DFT results

According to r2SCAN meta-GGA, polar orthorhombic (Pca21) Hf0.5Zr0.5O2 with Tm on 18.8% of the cation sites and compensating vacancies on 4.69% of the O sites (stress-free, one quasi-random Hf13Zr13Tm6O61 cell, single domain, axis 1 the long one and 3 along the polarization as counted from fluorite) (remark: not checked against measurements; the polar phase is strongly distorted) has a d$_{33}$ of -0.6 pm/V, a d$_{31}$ of 0.7 pm/V, a d$_{32}$ of -1.8 pm/V, a d$_{15}$ of 3.1 pm/V, a d$_{24}$ of 10.7 pm/V and an effective d33,f of a film clamped by its substrate, along c of -1.00 pm/V. At the DFT-LDA level, La,Nb-codoped polar orthorhombic HfO$_{2}$ (Pca2₁) with 6.25% La and 6.25% Nb on the cation sites (stress-free, one Hf$_{28}$La$_{2}$Nb$_{2}$O$_{64}$ SQS, monodomain, 1 = long axis, 3 = polarization direction with fluorite as the nonpolar reference) (remark: not checked against measurements) shows a d$_{33}$ of -3.3 pm/V, a d$_{31}$ of -2.1 pm/V, a d$_{32}$ of -1.4 pm/V, a d$_{15}$ of -1.9 pm/V, a d$_{24}$ of 8.6 pm/V and an effective d33,f of a film clamped by its substrate, along c of -4.53 pm/V. According to DFT-LDA, wurtzite GaN containing 4.17 at.% erbium relative to total cations (no applied stress, one SQS realization with cell contents Ga$_{46}$Er$_{2}$N$_{48}$, uniformly poled (one domain)) (remark: the same calculation in r2SCAN+rVV10 missed its lab check) has a d$_{33}$ of 3.4 pm/V, a d$_{31}$ of -1.8 pm/V, a d$_{15}$ of -3.7 pm/V and an effective d33,f of a film clamped by its substrate, along c of 2.43 pm/V. According to r2SCAN meta-GGA, HfO$_{2}$ (polar orthorhombic Pca2₁) doped with Lu on 18.8% of the cation sublattice and charge-balanced by vacancies on 4.69% of O sites (stress-free, one Hf$_{26}$Lu$_{6}$O$_{61}$ SQS, monodomain, 1 = long axis, 3 = polarization direction with fluorite as the nonpolar reference) (remark: not checked against measurements; the polar phase is strongly distorted; a more distorted form of the stress-free polar phase is lower) has a d$_{33}$ of 0.4 pm/V, a d$_{31}$ of 2.2 pm/V, a d$_{32}$ of -1.4 pm/V, a d$_{15}$ of 5.3 pm/V, a d$_{24}$ of 13.0 pm/V and an effective d33,f of a film clamped by its substrate, along c of 0.49 pm/V. According to r2SCAN meta-GGA, wurtzite-structure AlN containing 4.17 at.% indium and 4.17 at.% lutetium relative to total cations (no applied stress, one SQS realization with cell contents Al$_{44}$In$_{2}$Lu$_{2}$N$_{48}$, uniformly poled (one domain)) (remark: the same calculation in r2SCAN+rVV10 missed its lab check) has a d$_{33}$ of 5.8 pm/V, a d$_{31}$ of -2.4 pm/V, a d$_{15}$ of -2.7 pm/V and an effective d33,f of a film clamped by its substrate, along c of 4.32 pm/V. At the GGA-PBEsol level, cation-deficient wurtzite Zn$_{0.67}$Mg$_{0.33}$O with 2.08% of cation sites vacant to compensate Hf on 2.08% of cation sites (no applied stress, one SQS realization with cell contents Zn$_{30}$Mg$_{16}$HfO$_{48}$, uniformly poled (one domain)) (remark: the same calculation in r2SCAN+rVV10 missed its lab check) shows a d$_{33}$ of 27.5 pm/V, a d$_{31}$ of -10.9 pm/V, a d$_{15}$ of -9.9 pm/V and an effective d33,f of a film clamped by its substrate, along c of 12.35 pm/V. At the HSE06 hybrid DFT level, wurtzite-structure GaN with an overall cation-site Sc fraction of 16.7% and the dopants filling adjacent cation layers along c in turn (fully relaxed Ga$_{40}$Sc$_{8}$N$_{48}$ supercell, single-domain) (remark: the same calculation in r2SCAN+rVV10 missed its lab check) shows a d$_{33}$ of 3.6 pm/V, a d$_{31}$ of -1.7 pm/V, a d$_{15}$ of -4.2 pm/V and an effective d33,f of a film clamped by its substrate, along c of 2.49 pm/V. According to GGA-PBEsol, Zn-doped wurtzite Al$_{0.75}$Sc$_{0.25}$N with 12.5% cation substitution and compensating N vacancies on 4.17% of N sites (no applied stress, one SQS realization with cell contents Al$_{30}$Sc$_{12}$Zn$_{6}$N$_{46}$, uniformly poled (one domain)) (remark: the same calculation in r2SCAN+rVV10 missed its lab check) has a d$_{33}$ of 25.7 pm/V, a d$_{31}$ of -8.8 pm/V, a d$_{15}$ of -2.9 pm/V and an effective d33,f of a film clamped by its substrate, along c of 14.63 pm/V.